First-principles data

H–Si(100)(2×1) with one Si–H bond per dimer atom, band of the umbrella of CH3 bonded to C (3 modes per cell) at the reacting site after the step Si-H* + Hf(NEtMe)4 → Si-Hf(NEtMe)3* + HNEtMe, lateral cell size 1.2 nm² by r2SCAN+rVV10 (remark: the product may have lower forms) → harmonic vibrational frequency (intensity-weighted average) 1383 cm^-1